Computed values

## interstitial H near the interface of SiO2 on relaxed Si0.25Ge0.75(001), 1.5 Å into the amorphous SiO2 from interface 2, bonded to 1 O at charge +1, bonded to 1 Si at charge -1
hybrid DFT (HSE06) results
remark: one site in one model; the H stays a proton, with its electrons on the stack's own atoms; its depth differs with its charge; this method missed its lab check; includes rebonding
vertical CTL from q = 0 to q = -1 with respect to the Si0.25Ge0.75 VBM: 0.93 eV
lattice relaxation energy following the vertical 0 → -1 transition: 0.32 eV
ΔQ (0/-1): 11.8 amu^½ Å